First-principles data

Si(111), with one H on each top Si atom, etch step (*Si)SiCl3 + HF(g) + H2O(g) → *SiH + H2O(g) + SiCl3F(g) (HF breaking the last Si-Si back bond, with H2O as the proton's relay), 1.15 nm² cell by RPBE//r²SCAN+rVV10 (remark: r2SCAN+rVV10 missed its lab check on barriers; a higher saddle may lie on the way; the saddle covers only a later part of the step) → barrier height measured from the adsorbed state 2.04 eV, TS energy relative to separated reactants 1.80 eV